[HSE06 (partly with r2SCAN force constants) + T-matrix] 3C-SiC (F-43m, #216), O_i center, electrically neutral (remark: not checked against measurements; from a small supercell, whose images affect the defect strongly; rough, as an atom is too loosely held to be harmonic): phonon-scattering resonance frequency f_res = 1.0 THz
[PBEsol (partly with r2SCAN force constants) + T-matrix] Ge, Au_i center, net charge +1 e (remark: not checked against measurements; the host's gap nearly or wholly closes in this functional; rough, as an atom is too loosely held to be harmonic; sensitive to a small gap between the defect's levels): phonon-scattering resonance frequency f_res = 0.71 THz
[r2SCAN + T-matrix] AlN, B_i center, net charge +1 e (remark: not checked against measurements; the defect's scattering is probably a little low; a weak resonance can come from the cell's size): phonon-scattering resonance frequency f_res = 5.3 THz
[PBEsol (partly with r2SCAN force constants) + T-matrix] rhombohedral indium gallium zinc oxide (ZnInGaO4) (R3m), Er atom occupying an In lattice site, ordered model, neutral (remark: not checked against measurements; the real, disordered material conducts heat much less well): phonon-scattering resonance frequency f_res = 2.0 THz
[r2SCAN + T-matrix] α-Al2O3 (R-3c), Ni on Al's site, charge -1, 2 unpaired electrons (remark: not checked against measurements; the defect's scattering is probably a little low; a weak resonance can come from the cell's size; leaves out scattering by the defect's spin or reorientation): phonon-scattering resonance frequency f_res = 6.0 THz
[PBEsol (partly with r2SCAN force constants) + T-matrix] diamond (C), Ru_C center, electrically neutral (remark: not checked against measurements; from a small supercell, whose images affect the defect strongly): phonon-scattering resonance frequency f_res = 6.1 THz
[HSE06 (partly with r2SCAN force constants) + T-matrix] GaN, As_N center, electrically neutral (remark: not checked against measurements): phonon-scattering resonance frequency f_res = 3.4 THz
[r2SCAN + T-matrix] β-Si3N4, As_N center, N Wyckoff site 6h, neutral charge state, As displaced from the site on relaxation (remark: not checked against measurements; this method makes the pure crystal's conductivity far too high): phonon-scattering resonance frequency f_res = 3.2 THz
[r2SCAN + T-matrix] wurtzite InN (P63mc), Ga on In's site, neutral (remark: not checked against measurements): phonon-scattering resonance frequency f_res = 4.9 THz
[PBEsol (partly with r2SCAN force constants) + T-matrix] wurtzite BeO (P63mc), S on O's site, neutral (remark: not checked against measurements): phonon-scattering resonance frequency f_res = 7.8 THz
[HSE06 (partly with r2SCAN force constants) + T-matrix] GaAs, Cu_i center, net charge +1 e (remark: not checked against measurements; the defect's scattering is probably a little low; a weak resonance can come from the cell's size; rough, as it relaxed to another structure than r2SCAN's; that move may be an artifact of one k-point): phonon-scattering resonance frequency f_res = 1.5 THz
[HSE06 (partly with r2SCAN force constants) + T-matrix] c-BN, Ge_B center, net charge +1 e (remark: not checked against measurements; the defect's scattering is probably a little low; a weak resonance can come from the cell's size; from a small supercell, whose images affect the defect strongly): phonon-scattering resonance frequency f_res = 7.7 THz
[PBEsol (partly with r2SCAN force constants) + T-matrix] MgO (Fm-3m), Sn on Mg's site, neutral (remark: not checked against measurements): phonon-scattering resonance frequency f_res = 3.7 THz
[PBEsol (partly with r2SCAN force constants) + T-matrix] Si, Nb_Si center, net charge: -1, number of unpaired electrons: 2 (remark: not checked against measurements; leaves out scattering by the defect's spin or reorientation; from a small supercell, whose images affect the defect strongly): phonon-scattering resonance frequency f_res = 1.9 THz
[r2SCAN + T-matrix] beta-Ga2O3 (C2/m), Sb on Ga's site, octahedral Ga site, neutral (remark: not checked against measurements): phonon-scattering resonance frequency f_res = 1.5 THz
[r2SCAN + T-matrix] InP, Fe_In center, neutral defect with 5 unpaired electrons (remark: not checked against measurements; leaves out scattering by the defect's spin or reorientation): phonon-scattering resonance frequency f_res = 2.9 THz